DFT results

Within LAK ΔSCF on r2SCAN geometries, a Zn atom (neighbours O at 1.92, 1.99, 2.01 and 2.25 Å; nearest metal Zn at 3.04 Å; 3.04 Å from the defect) at an O vacancy (charge +2; the missing O was bonded to 1 In, 1 Ga and 2 Zn; nearest metals Zn at 1.8 Å, Zn at 1.8 Å, Ga at 2.7 Å, In at 3.0 Å and Zn at 3.0 Å) in amorphous InGaZnO4 (cooled at 3 K/ps) (remark: not checked against measurements; a learned potential made the glass; includes a lasting rearrangement of the glass; without the cell's charged background, about 0.2 eV higher per unit of positive charge) is found to have a Zn 2p XPS binding energy shift vs. the mean over Zn atoms in the defect-free film of 0.72 eV.